Computed values

At the r2SCAN+rVV10 level, the ligand transfer F* + Htfac → tfac* + HF (tfac = trifluoroacetylacetonate), which hands tfac to a top Si atom (originally bonded to 3 O and 1 F) on α-cristobalite SiO₂(101) at a surface fluorine density of 4.9 nm⁻² (1.63 nm² cell) (remark: the product has a lower form) shows a zero-point correction to the reaction energy (from the separated reactants to the separated products) of -0.10 eV.